Computed values

crystal  symmetry  functional  E_f [eV atom⁻¹]
Sr3MoO6  R-3  HSE  -2.64
C14 Laves phase Na2Ba  P63/mmc  r²SCAN  -0.02
LiSc4GeTe4  I4/m  r²SCAN+rVV10  -1.23
monoclinic Lu2 Mn1 O6 Ti1  P21/c, No. 14  r²SCAN+U  -3.38
MgAu2  Pnma  r²SCAN+rVV10  -0.45
monoclinic Mg1 P1 Rh1  P21/c, No. 14  r²SCAN+rVV10  -0.77
monoclinic Cd1 In1 Sb1 Te1  Cc, No. 9  r²SCAN+rVV10  -0.31
MnCoGe  P63mc  r²SCAN  -0.18